Crystal  Space group  System  Theory  Result
monoclinic Cd$_2$ZnSe$_2$Te  #8  -  DFT (PBEsol)  unit-cell parameter a 7.417 Å; b-axis lattice constant 4.289 Å; unit-cell parameter c 10.63 Å; density 5.657 g/cc; mean nearest-neighbor separation 2.600 Å; average distance d$_{avg}$ from Se to the 4 nearest atoms 2.605 Å
cubic Mn$_7$Fe$_9$  #221  Mo at the Fe position (next to 8 Fe), 1 in 18  DFT (PBEsol)  unit-cell parameter a 5.576 Å; mean dopant-site bond length (CN = 8) 2.458 Å; relative change in volume per atom 1.457 %